We ran r²SCAN on the (210) face of potassium bismuth iridium oxide K2BiIrO6 (Fm-3m) and found that its surface formation energy is 0.5 J/m2. When the (201) face of molybdenum technetium silicide Mo2TcSi (P4_2/mmc) is calculated with r²SCAN, the surface formation energy is 2.6 J/m2. When the (110) face of (As2)(As4S4) (P-4m2) is calculated with r²SCAN+rVV10, the surface formation energy is 0.1 J/m2. We ran r²SCAN on the (210) face of 3C-barium ruthenate and found that its surface formation energy is 1.2 J/m2. We ran r²SCAN on the (103) face of CuAl2-type dimolybdenum boride and found that its surface formation energy is 3.2 J/m2. We ran r²SCAN on the (01-11) surface of MgBe2N2 (P-3m1) and found that its surface formation energy is 1.2 J/m2. When the (110) face of palladium gold oxide Pd5Au2O8 (P4_12_12) is calculated with GGA-PBEsol, the surface formation energy is 1.2 J/m2. We ran r²SCAN on the (100) face of NaSrCaGeN3 (C2/c) and found that its surface formation energy is 0.7 J/m2.